formula & symmetry & system & method & remark & calculated energy gap [eV] & experiment \\
\hline
triclinic ordered Hf0.75Zr0.25O2 & P1 & - & HSE06 & - & 5.8 & - \\
orthorhombic IrLaSSe2 & Pnma & - & HSE06 & - & 1.1 & - \\
orthorhombic Ba2FeO5V & Cmmm & - & r²SCAN+U & - & 1.2 & - \\
monoclinic Hf5S8Sn2Te4 & C2/m & - & HSE06 & - & 1.0 & - \\
rhombohedral HfI6Li2 & R3 & - & r²SCAN+rVV10 & - & 2.4 & - \\
tetragonal H2NaPdRb & P4/nmm & - & r²SCAN & - & 0.7 & - \\
trigonal Co3MgNb2Sb3 & P3m1 & - & GGA-PBE & - & 0.0 & - \\
Cs2H17 & P3 & no spin & r²SCAN & - & 3.2 & - \\
rhombohedral BeBrF4Li3 & R3m & - & HSE06 & - & 7.3 & - \\
MnCrSe2 & Pmc21 & - & r²SCAN+rVV10 & - & 0.0 & - \\
ThMnPdSi2 & P42/mmc & - & r²SCAN & - & 0.0 & - \\
hexagonal O12Re3Y & P63/m & - & HSE06 & - & 5.7 & - \\
trigonal As2Be2Sr & P-3m1 & no spin & r²SCAN & - & 0.9 & - \\
cubic Ni & Fm-3m & - & GGA-PBE & - & 0.0 & band gap 0 eV (a metal, no gap) \\
orthorhombic Eu2Pb & Pnma & - & HSE06 & - & 0.0 & - \\
monoclinic Cl3Mn & C2/m & - & HSE06 & - & 2.2 & - \\
KNa(NO3)2 & Pc & - & r²SCANh & - & 4.7 & - \\
Mn7O6F2 & Cm & - & r²SCAN+U & - & 0.9 & - \\
tetragonal LiTe4TlZn2 & I-42m & - & HSE06 & - & 1.5 & - \\
cubic HfMg2O4 & Fd-3m & - & HSE06 & - & 6.1 & - \\
Cu3PtTe2I3 & P3m1 & - & HSE06 & - & 0.8 & - \\
Ir3Te4 & R-3m & - & r²SCAN+rVV10 & - & 0.0 & - \\
TmCuS2 & Pnma & - & HSE06 & 4f levels left out & 2.7 & - \\
tetragonal F4HgPb & I41/amd & - & optB86b-vdW & - & 2.5 & - \\